With r2SCAN+rVV10, we obtain for O-deficient, Pr-doped monoclinic Hf0.5Zr0.5O2 (P21/c), 18.8% of cation sites holding Pr and 4.69% of O sites empty for charge neutrality (stress-free, one quasi-random Hf13Zr13Pr6O61 cell) (remark: not checked against measurements; the monoclinic phase is strongly distorted) a shortest cell edge in the pseudocubic setting of 5.222 Å, a b_pc (a_pc ≤ b_pc ≤ c_pc) of 5.256 Å and a longest edge of the pseudocubic cell of 5.368 Å. With LDA, we obtain for polar orthorhombic (Pca21) HfO2 with Sc on 6.25% of the cation sites and compensating vacancies on 1.56% of the O sites (clamped to the polar phase's (001) plane at 0% biaxial strain, in its own lowest orientation, one quasi-random Hf30Sc2O63 cell) (remark: not checked against measurements) a shortest cell edge in the pseudocubic setting of 4.977 Å, a b_pc (a_pc ≤ b_pc ≤ c_pc) of 5.009 Å and a longest edge of the pseudocubic cell of 5.174 Å. Calculations on Ca-Ta co-doped Pbcn HfO2 (6.25 cat.% Ca, 12.5 cat.% Ta) (stress-free, one quasi-random Hf26Ta4Ca2O64 cell) with r²SCAN (remark: not checked against measurements) yield a shortest cell edge in the pseudocubic setting of 4.907 Å, a b_pc (a_pc ≤ b_pc ≤ c_pc) of 5.226 Å and a longest edge of the pseudocubic cell of 5.729 Å. Calculations on Hf0.5Zr0.5O2 + 6.25 at.% Lu (cation basis), orthorhombic Pbca, antipolar, with 1.56% of O sites empty to balance the dopant charge (clamped to the polar phase's (001) plane at 0% biaxial strain, in its own lowest orientation, one quasi-random Hf15Zr15Lu2O63 cell) with LDA (remark: not checked against measurements) yield a shortest cell edge in the pseudocubic setting of 5.007 Å, a b_pc (a_pc ≤ b_pc ≤ c_pc) of 5.027 Å and a longest edge of the pseudocubic cell of 5.201 Å. Calculations on tetragonal P42/nmc Hf0.5Zr0.5O2 with Sc and V substituting 9.38% and 9.38% of the cations, respectively (stress-free, one quasi-random Hf13Zr13Sc3V3O64 cell) with LDA (remark: not checked against measurements) yield a shortest cell edge in the pseudocubic setting of 4.986 Å, a b_pc (a_pc ≤ b_pc ≤ c_pc) of 5.032 Å and a longest edge of the pseudocubic cell of 5.117 Å. Calculations on ZrO2 + 6.25 at.% K (cation basis), orthorhombic Pbca, antipolar, with 4.69% of O sites empty to balance the dopant charge (stress-free, one quasi-random Zr30K2O61 cell) with PBEsol (remark: not checked against measurements) yield a shortest cell edge in the pseudocubic setting of 5.013 Å, a b_pc (a_pc ≤ b_pc ≤ c_pc) of 5.138 Å and a longest edge of the pseudocubic cell of 5.264 Å. With LDA, we obtain for monoclinic (P21/c) HfO2 with Ca on 6.25% of the cation sites and Nb on 12.5% of the cation sites (stress-free, one quasi-random Hf26Nb4Ca2O64 cell) (remark: not checked against measurements) a shortest cell edge in the pseudocubic setting of 5.052 Å, a b_pc (a_pc ≤ b_pc ≤ c_pc) of 5.141 Å and a longest edge of the pseudocubic cell of 5.209 Å. Calculations on antipolar orthorhombic (Pbca) HfO2 with Sc on 3.12% of the cation sites and H on 1.56% of the anion sites (stress-free, one quasi-random Hf31ScO63H cell) with LDA (remark: not checked against measurements) yield a shortest cell edge in the pseudocubic setting of 4.948 Å, a b_pc (a_pc ≤ b_pc ≤ c_pc) of 5.002 Å and a longest edge of the pseudocubic cell of 5.172 Å. Calculations on tetragonal P42/nmc ZrO2 with La and W substituting 12.5% and 6.25% of the cations, respectively (stress-free, one quasi-random Zr26La4W2O64 cell) with r2SCAN+rVV10 (remark: not checked against measurements; the tetragonal cell is distorted, and is tetragonal only on average) yield a shortest cell edge in the pseudocubic setting of 5.141 Å, a b_pc (a_pc ≤ b_pc ≤ c_pc) of 5.175 Å and a longest edge of the pseudocubic cell of 5.305 Å. Calculations on AFE Pbca HfO2 containing substitutional N (3.12% of anion sites) and compensating O vacancies (1.56% of O sites) (clamped to the polar phase's (111) plane at 0% biaxial strain, in its own lowest orientation, Hf32O61N2 cell) with PBEsol (remark: not checked against measurements) yield a shortest cell edge in the pseudocubic setting of 4.999 Å, a b_pc (a_pc ≤ b_pc ≤ c_pc) of 5.072 Å and a longest edge of the pseudocubic cell of 5.216 Å. Calculations on Pbcn-Hf0.5Zr0.5O2 containing 6.25 at.% La (cation basis) and 3.12 at.% H (anion basis) (stress-free, one quasi-random Hf15Zr15La2O62H2 cell) with r2SCAN+rVV10 (remark: not checked against measurements) yield a shortest cell edge in the pseudocubic setting of 5.031 Å, a b_pc (a_pc ≤ b_pc ≤ c_pc) of 5.192 Å and a longest edge of the pseudocubic cell of 5.624 Å. With r2SCAN+rVV10, we obtain for tetragonal (P42/nmc) Hf0.5Zr0.5O2 with Ag on 6.25% of the cation sites and compensating vacancies on 4.69% of the O sites (stress-free, one quasi-random Hf15Zr15Ag2O61 cell) (remark: not checked against measurements; the tetragonal cell is distorted, and is tetragonal only on average) a shortest cell edge in the pseudocubic setting of 5.101 Å, a b_pc (a_pc ≤ b_pc ≤ c_pc) of 5.101 Å and a longest edge of the pseudocubic cell of 5.156 Å. Calculations on polar orthorhombic (Pca21) Hf0.5Zr0.5O2 with Ca on 6.25% of the cation sites and compensating vacancies on 3.12% of the O sites (clamped to the polar phase's (001) plane at 0% biaxial strain, in its own lowest orientation, one quasi-random Hf15Zr15Ca2O62 cell) with PBEsol (remark: not checked against measurements) yield a shortest cell edge in the pseudocubic setting of 5.039 Å, a b_pc (a_pc ≤ b_pc ≤ c_pc) of 5.097 Å and a longest edge of the pseudocubic cell of 5.249 Å. Calculations on orthorhombic antipolar Hf0.5Zr0.5O2 (space group No. 61, Pbca) containing lanthanum on 6.25% and tungsten on 3.12% of its cation sites (stress-free, one quasi-random Zr15Hf14La2WO64 cell) with r2SCAN+rVV10 (remark: not checked against measurements) yield a shortest cell edge in the pseudocubic setting of 5.052 Å, a b_pc (a_pc ≤ b_pc ≤ c_pc) of 5.104 Å and a longest edge of the pseudocubic cell of 5.263 Å. Calculations on Hf0.5Zr0.5O2:N in the monoclinic P21/c phase, N on 3.12% of the anion sublattice, compensating V_O on 1.56% of sites (clamped to the polar phase's (111) plane at -2% biaxial strain, in its own lowest orientation, one quasi-random Hf16Zr16O61N2 cell) with LDA (remark: not checked against measurements; the monoclinic phase is strongly distorted) yield a shortest cell edge in the pseudocubic setting of 5.007 Å, a b_pc (a_pc ≤ b_pc ≤ c_pc) of 5.112 Å and a longest edge of the pseudocubic cell of 5.282 Å. Calculations on oxygen-deficient antipolar Pbca Hf0.5Zr0.5O2 with cation fractions of 6.25% La and 3.12% Ce compensated by vacancies at 1.56% of the oxygen positions (stress-free, one quasi-random Zr15Hf14La2CeO63 cell) with r²SCAN (remark: not checked against measurements) yield a shortest cell edge in the pseudocubic setting of 5.072 Å, a b_pc (a_pc ≤ b_pc ≤ c_pc) of 5.150 Å and a longest edge of the pseudocubic cell of 5.286 Å. With PBEsol, we obtain for antipolar orthorhombic (Pbca) HfO2 with Al on 6.25% of the cation sites and Nb on 6.25% of the cation sites (clamped to the polar phase's (001) plane at +2% biaxial strain, in its own lowest orientation, one quasi-random Hf28Al2Nb2O64 cell) (remark: not checked against measurements) a shortest cell edge in the pseudocubic setting of 4.879 Å, a b_pc (a_pc ≤ b_pc ≤ c_pc) of 5.080 Å and a longest edge of the pseudocubic cell of 5.335 Å. Calculations on monoclinic (P21/c) Hf0.5Zr0.5O2 with Mg on 6.25% of the cation sites and Ta on 12.5% of the cation sites (stress-free, one quasi-random Hf13Zr13Ta4Mg2O64 cell) with HSE06 (remark: not checked against measurements) yield a shortest cell edge in the pseudocubic setting of 5.108 Å, a b_pc (a_pc ≤ b_pc ≤ c_pc) of 5.159 Å and a longest edge of the pseudocubic cell of 5.292 Å. With LDA, we obtain for tetragonal P42/nmc Hf0.5Zr0.5O2 with Sr and W substituting 6.25% and 6.25% of the cations, respectively (stress-free, one quasi-random Hf14Zr14Sr2W2O64 cell) (remark: not checked against measurements; the tetragonal cell is distorted, and is tetragonal only on average) a shortest cell edge in the pseudocubic setting of 5.052 Å, a b_pc (a_pc ≤ b_pc ≤ c_pc) of 5.081 Å and a longest edge of the pseudocubic cell of 5.132 Å. Calculations on HfO2 + 12.5 at.% La (cation basis), orthorhombic Pbca, antipolar, with 3.12% of O sites empty to balance the dopant charge (clamped to the polar phase's (001) plane at 0% biaxial strain, in its own lowest orientation, one quasi-random Hf28La4O62 cell) with LDA (remark: not checked against measurements) yield a shortest cell edge in the pseudocubic setting of 5.049 Å, a b_pc (a_pc ≤ b_pc ≤ c_pc) of 5.087 Å and a longest edge of the pseudocubic cell of 5.211 Å. With LDA, we obtain for HfO2:(La,Nb) in the polar Pca2₁ phase, on 6.25% and 6.25% of cation sites respectively (clamped to the polar phase's (001) plane at 0% biaxial strain, in its own lowest orientation, one quasi-random Hf28La2Nb2O64 cell) (remark: not checked against measurements) a shortest cell edge in the pseudocubic setting of 5.017 Å, a b_pc (a_pc ≤ b_pc ≤ c_pc) of 5.034 Å and a longest edge of the pseudocubic cell of 5.203 Å. Calculations on monoclinic (P21/c) HfO2 with La on 6.25% of the cation sites and H on 3.12% of the anion sites (stress-free, one quasi-random Hf30La2O62H2 cell) with r²SCAN (remark: not checked against measurements) yield a shortest cell edge in the pseudocubic setting of 5.146 Å, a b_pc (a_pc ≤ b_pc ≤ c_pc) of 5.212 Å and a longest edge of the pseudocubic cell of 5.311 Å. With r²SCAN, we obtain for ZrO2 + 12.5 at.% Y (cation basis), orthorhombic Pbca, antipolar, with 3.12% of O sites empty to balance the dopant charge (clamped to the polar phase's (111) plane at -2% biaxial strain, in its own lowest orientation, one quasi-random Zr28Y4O62 cell) (remark: not checked against measurements) a shortest cell edge in the pseudocubic setting of 5.091 Å, a b_pc (a_pc ≤ b_pc ≤ c_pc) of 5.130 Å and a longest edge of the pseudocubic cell of 5.221 Å. With r2SCAN+rVV10, we obtain for ZrO2 + 6.25 at.% Ga (cation basis), orthorhombic Pbca, antipolar, with 1.56% of O sites empty to balance the dopant charge (clamped to the polar phase's (111) plane at +1% biaxial strain, in its own lowest orientation, one quasi-random Zr30Ga2O63 cell) (remark: not checked against measurements) a shortest cell edge in the pseudocubic setting of 5.045 Å, a b_pc (a_pc ≤ b_pc ≤ c_pc) of 5.102 Å and a longest edge of the pseudocubic cell of 5.262 Å.